Computed values

formula; case; theory; remark; band position (harmonic approximation) [cm-1]
(101)-oriented alpha-cristobalite SiO2 with 4.9 Q3 Si-OH surface sites per nm²; "band of the Hf-O stretch of OH bonded to Hf (mixed with the bend of OH bonded to Hf; the higher in wavenumber of 2 such; one mode per cell) at the reacting site before the step Hf-O-H* + HfCl4 → Hf-O-HfCl3* + HCl (earlier: HfCl4 binds at O-H and loses Cl as HCl, then H2O replaces the grafted group's Cl with OH, releasing HCl (three times)), in-plane cell area of 1.6 nm²"; rev-vdW-DF2; "such values missed their lab check in r2SCAN+rVV10; less sure, as it couples to atoms that were held"; 609